compound & symmetry & case & theory & remark & E_form [eV] \\
\hline
CuZrI6 & C2 & neutral I vacancy (next to 1 Zr), 32-atom cell, from the pure elements & r²SCAN+rVV10 & doubtful: it includes the strain energy of another functional's geometry & 0.98 \\
Al3InPAs3 & P3m1 & neutral H_{i} center, 48-atom cell, μ_i = μ_i(pure element) & r2SCAN & - & 2.01 \\